| formula | case | theory | remark | log10 of the net rate per site in s⁻¹, ignoring competing reactions (150 °C) | log10 of the net rate per site in s⁻¹, ignoring competing reactions (250 °C) | log10 of the net rate per site in s⁻¹, ignoring competing reactions (350 °C) |
|---|---|---|---|---|---|---|
| a-SiO$_2$ (4.1 OH/nm²) | reaction O-[C3H9Si]* + Ru(EtCp)2 → O-Ru(EtCp)* + [C3H9Si]EtCp (Ru(EtCp)2 = bis(ethylcyclopentadienyl)ruthenium) at a full inhibitor layer of (diethylamino)trimethylsilane (bound by SiMe3(NEt2) + H* → SiC3H9* + C4H11N; 2.8 per nm²), supercell area 1.45 nm², p$_{gas}$ = 10 Pa | transition-state theory on rev-vdW-DF2//r2SCAN+rVV10 | not checked against measurements; a structure isn't fully relaxed; from a constrained structure, not a true saddle; one patch of a glass that a learned potential made; the final products' energy is unknown; the slab has a lower form; with estimated vibrations | -31.8 | -26.4 | -22.7 |